We ran vdW-DF on Pt2S3 (R-3m) (at p = 4.5 GPa) and found that its mean density of states in a window of roughly ±0.2 eV centred on EF is 0.239 states/eV per atom.
When CrIr7 (Fm-3m) ((111) in-plane biaxial strain of +3%, no out-of-plane cell relaxation) is calculated with DFT-PBEsol, the mean density of states in a window of roughly ±0.2 eV centred on EF is 0.934 states/eV per atom, the spin polarisation of the electronic states near the Fermi level is 16.57 %, the largest local magnetic moment (spin contribution) is 2.154 Bohr magnetons, the Ku is 0.157 MJ/m³, the orbital contribution to the magnetic moment of the most magnetic element is 0.095 Bohr magnetons and the elastic strain energy is 61.60 meV per atom.
When cubic perovskite BaBiO3 is calculated with LAK, the mean density of states in a window of roughly ±0.2 eV centred on EF is 0.155 states/eV per atom.
We ran DFT-r2SCAN on NiAl3 (P63/mmc) and found that its mean density of states in a window of roughly ±0.2 eV centred on EF is 0.444 states/eV per atom.